Computed values

Zr in P6<sub>3</sub>/mmc, solute Au atoms
functional: PBEsol on r2SCAN geometries
remark: the same calculation in r2SCAN missed its lab check on differences between solutes
equilibrium E<sub>a</sub> for diffusion via vacancies, from the ground-state site: 3.00 eV

W in Pm-3n, solute Ge atoms
functional: RPBE on r2SCAN geometries
remark: the same calculation in r2SCAN missed its lab check on differences between solutes
equilibrium E<sub>a</sub> for diffusion via vacancies, from the ground-state site: 5.74 eV